Calculated properties

formula	system	theory	remark	log10(k_des/s⁻¹) for molecular desorption at 150 °C	log10(k_des/s⁻¹) for molecular desorption at 250 °C
bare (0001) face of ruthenium	bis(cyclopentadienyl)dimethylhafnium adsorbed on a full inhibitor layer of acetic acid (bound by AcOH → C2H3O2* + ½ H2; 7.6 per nm²), less one molecule per cell,, 1.57 nm² periodic slab model	transition-state theory on optB88-vdW//r2SCAN+rVV10	not checked against measurements; with estimated vibrations	11.5	12.7